GAM gives In<sub>3</sub>AlAs<sub>2</sub>Sb<sub>2</sub> [P3m1] (-1% uniaxial strain along [0001]) an E<sub>strained</sub> − E<sub>unstrained</sub> of 0.850 meV per atom and a uniaxial normal stress (compression negative) of -0.789 GPa.

PET-MAD-S 1.6 (machine-learned potential) predicts that TiV<sub>2</sub>Si<sub>2</sub> (titanium vanadium silicide) [P4/mbm] has a C<sub>44</sub> of 124.3 GPa, a Voigt-Reuss-Hill Poisson ratio ν<sub>VRH</sub> of 0.203, a polycrystalline longitudinal sound velocity of 7.962 km/s, a transverse wave speed c<sub>T</sub> in a polycrystalline solid of 4.860 km/s and a θ<sub>D</sub> from the mean sound velocity of 668.5 K.

DFT-HSE06 predicts that the Ba-Ca-Cd compound BaCa<sub>4</sub>Cd [P4/mmm] (-3% biaxial strain in the (001) plane) has an average volume per atom of 41.9 Å3/atom.

WC predicts that the Ta-Cu compound TaCu [P4/mmm] has a density of states within about 0.2 eV of the Fermi energy of 0.856 states/eV per atom, a mean Fermi speed of 5.136 10⁵ m/s, a directionally averaged bare plasma frequency of 7.069 eV, an ab-plane unscreened plasma frequency of 7.940 eV, a bare c-axis plasma frequency ω<sub>p</sub>,c of 4.882 eV and a product of resistivity and electron mean free path, averaged over directions of 6.200 10⁻¹⁶ Ω m².

DFT-PBEsol gives the Pt-Pd compound Pt<sub>2</sub>Pd<sub>3</sub> [I4/mmm] a ΔE<sub>f</sub> of -0.03 eV per atom.

DFT (LDA) predicts that Hf<sub>2</sub>TiSSe<sub>5</sub> [Cm] (at 1.5 GPa) has a density of states within about 0.2 eV of the Fermi energy of 0.170 states/eV per atom.

DFT-r2SCAN gives AgCuZnPbTe<sub>4</sub> [I-4] (remark: metallic, and in good metals electrons carry most of the heat; the lattice part leaves out scattering by electrons, so may be too high) a lowest zone-center optical phonon frequency (negative if imaginary) of 38.01 cm-1, a κ<sub>l</sub>,avg (300 K) of 3.371 W/m-K, a κ<sub>L</sub> perpendicular to c at 300 K of 3.517 W/m-K, a κ<sub>ph</sub> ∥ c at 300 K of 3.079 W/m-K and an isotropic average of the lattice thermal conductivity tensor at 300 K in the absence of isotopic disorder of 3.393 W/m-K.

MACE-MPA-0 (machine-learned potential) gives Ag2HgSnS4 [I-42m] (+1% uniaxial strain along [001], other dimensions held) an E<sub>strained</sub> − E<sub>unstrained</sub> of 0.459 meV per atom and a uniaxial normal stress (compression negative) of 0.575 GPa.

HSE06+BSE predicts that MgZr<sub>2</sub>O<sub>5</sub> (magnesium zirconium oxide) [Cmcm] has a ground-state direct-exciton binding energy of 0.858 eV, an energy of the lowest optically active exciton of 5.432 eV and an index of refraction n at a wavelength of 589 nm accounting for electron-hole attraction of 2.017.

SevenNet-0 (machine-learned potential) gives NaRhCl<sub>6</sub> (sodium rhodium chloride) [R-3] (remark: doubtful: it relaxed to a cell whose proportions differ from the given one's by over 8%) a ΔE<sub>f</sub> of -0.82 eV per atom.

r2SCAN-L predicts that WZrTa<sub>2</sub>Ge<sub>2</sub> (tungsten zirconium tantalum germanide) [I4mm] (on the lattice of HfZrTa2Ge2) has a density of states within about 0.2 eV of the Fermi energy of 0.598 states/eV per atom.

DFT-PBEsol gives the Ca-Cu-Au-Ga compound Ca<sub>4</sub>Cu<sub>3</sub>AuGa<sub>2</sub> [Cm] (+2% biaxial strain in the (001) plane) a lowest zone-center optical phonon frequency (negative if imaginary) of 56.95 cm-1.

DFT-PBEsol predicts that LaIrAsO [P4/nmm] has a ΔE<sub>f</sub> of -1.89 eV per atom.

DFT-PBEsol predicts that the Sc-Pd-Ag compound Sc<sub>3</sub>PdAg<sub>2</sub> [P4/mmm] (remark: without LO-TO splitting) has an ω<sub>max</sub>(Γ) of 233 cm-1.

PET-OMat-S (machine-learned potential) gives LaPtSi (lanthanum platinum silicide) [I4<sub>1</sub>md] (-1% biaxial strain in the (001) plane) an average volume per atom of 22.2 Å3/atom.

PBEsol+SOC predicts that Ag<sub>2</sub>Al<sub>2</sub>S<sub>3</sub>Se [C2] (remark: doubtful: it includes the strain energy of another functional's geometry) has a ΔE<sub>f</sub> of -0.70 eV per atom.